YSbF$_{8}$ (space group P4$_{2}$/mmc, No. 131) | DFT-PBE | calculated band gap: 4.0 eV
SnGe$_{2}$Cl$_{4}$ (space group P$\bar{3}$m1, No. 164) | HSEsol | E$_{f}$: -0.7 eV per atom
ThSi (space group Cmcm, No. 63) | DFT-r2SCAN | ρ: 8.84 g/cm^3 | energy above the lowest-energy combination of other phases: 15 meV atom⁻¹ | cohesive energy per atom: 6.01 eV per atom | D(E$_{F}$): 0.57 per eV per atom; vs observed: ThSi (orthorhombic, Pnma): density 9.03 g/cm³ (theoretical density)
S$_{4}$O$_{7}$F$_{8}$ (space group P1, No. 1) | r2SCAN+D4 | magnetization M: 0.0 Bohr magnetons per atom
Au$_{2}$HgS$_{2}$ (space group C2/m, No. 12) | DD-r2SCANH with spin-orbit coupling | calculated band gap: 2.2 eV
CsTlO2 (space group R-3m) | DFT-r2SCAN | E$_{f}$: -1.0 eV per atom
FeNaO$_{2}$ (space group C2, No. 5), transition: Néel | r2SCAN+U fit to orders | Curie-Weiss temperature from energy mapping: -1240 K | magnon bandwidth W from a fit to the energies of magnetic configurations: 125 meV | magnon speed from a fit to the energies of magnetic configurations: 38.0 km s⁻¹
CuZn2(AsO4)2 (space group P-1) | DFT-PBE | ρ: 4.75 g/cm^3 | energy above the lowest-energy combination of other phases: 0 meV atom⁻¹ | cohesive energy per atom: 4.02 eV per atom; vs observed: density 5.1 g/cm³ (stranskiite, single crystal, from X-ray cell)
Bi$_{2}$LuO$_{4}$Br (space group P4/mmm, No. 123) | DFT-PBE | E$_{f}$: -1.9 eV per atom
OsMnCa$_{2}$O$_{6}$ (space group P2$_{1}$/c, No. 14) | a learned potential, which relaxed it where DFT didn't | volume V from ML-potential-only geometry optimization: 11.31 Å³ per atom | E$_{form}$ (relaxed and evaluated with an ML potential): -2.287 eV per atom | energy relative to competing phases after MLIP-only relaxation: -3 meV atom⁻¹
ScPb$_{2}$TlS$_{4}$ (space group Cmmm, No. 65) | DFT-HSE06 | calculated band gap: 1.0 eV
MnLu$_{2}$Si$_{4}$ (space group Amm2, No. 38) | DFT-r2SCAN | ρ: 7.12 g/cm^3 | energy above the lowest-energy combination of other phases: 88 meV atom⁻¹ | cohesive energy per atom: 4.86 eV per atom | D(E$_{F}$): 0.35 per eV per atom